Computed values

crystal, space group, theory, computed band gap [eV]
In6Se5S, Cm, HSE06@PBE, 0.9